First-principles data

[WC] C15 YIr2, V_Ir[0], Ir-rich environment, 24 atoms per supercell (remark: doubtful: it includes the strain energy of another functional's geometry): energy of formation = 2.48 eV
[PBE+rVV10L] ordered MoS1.5Se0.5 [Pmn2_1, orthorhombic], V_S[0] (site 3 of 3), 24-atom supercell, referenced to the pure elements (remark: doubtful: it includes the strain energy of another functional's geometry): energy of formation = 3.06 eV